Computed values

* Σ5 (001) twist grain boundary in bcc Nb: PBEsol + Landauer transport (remark: the same calculation in r2SCAN missed its lab check) resistance-area product 0.661 fΩ m², mean electron reflection probability 56.3 %, area-normalised Landauer conductance, G/A 0.8509 ×10¹⁵ S/m²
* gas-phase reaction [ZnH(NMe2)]2 → 2 ZnH(NMe2): PBE0-D3(BJ) (remark: not checked against measurements) 298 K dissociation enthalpy 133.8 kJ mol⁻¹, entropy change of the reaction at 298 K and 1 bar 179 J/(mol K)
* AlNi (No. 221), P bound to the Ni vacancy, P adjacent to 8 Al and 6 Ni: PBEsol on rescaled r2SCAN geometries (remark: not checked against measurements) interstitial P–vacancy binding energy without zero-point correction (positive = attractive) 3.03 eV, zero-point-corrected vacancy binding energy E_bind of interstitial P (ZPE from r2SCAN, positive when binding is favorable) 3.06 eV
* Mg17Ba2 (No. 166), r2SCAN-relaxed structure: LAK ρλ along the a axis at constant λ 23.7 ×10⁻¹⁶ Ω m², ρ₀λ product along c (constant mean free path approximation) 19.1 ×10⁻¹⁶ Ω m², ratio λ/⟨σ⟩ of mean free path to direction-averaged conductivity (constant λ) 21.9 ×10⁻¹⁶ Ω m²
* surface reaction cyclo[CH2CH2CH2CHCH2CH2CHCH](ads) → cod(ads) + H(ads) on Ru(0001), cod: 1,5-cyclooctadiene: rev-vdW-DF2 (remark: not checked against measurements) reaction energy relative to isolated adsorbed species, without coadsorbate interactions -0.33 eV
* corundum (Al2O3), Zr_Al, charge -1, spin 1, about C3 symmetry, nucleus: Al with 6 O at 1.82 to 2.01 Å, 3.45 Å from the atom with the most spin, mean of 3 alike: DD-PBE0 on HSE06 geometries aluminum-27 nuclear quadrupole coupling eQV_zz/h -8.19 MHz, Voronoi spin population of the atom 0.004 electrons
* RuCl(CO)3···HCl complex in the exit channel of the gas-phase abstraction reaction between RuCl2(CO)3 and atomic hydrogen, calculated as a doublet: ωB97M-V//ωB97X-D3(BJ) (remark: not checked against measurements) enthalpy minus the summed enthalpies of the isolated reactants, all at 298 K -186.4 kJ mol⁻¹
* Al3Li (Pm-3m), Li vacancy: PBEsol + dilute-defect thermodynamics (remark: the same calculation in r2SCAN missed its lab check on diffusion in compounds) Arrhenius formation energy at 300 °C at exact stoichiometry 0.66 eV, apparent defect formation energy at 300 °C, 0.2 at.% excess Al 0.62 eV, apparent defect formation energy at 300 °C, 0.2 at.% excess Li 0.71 eV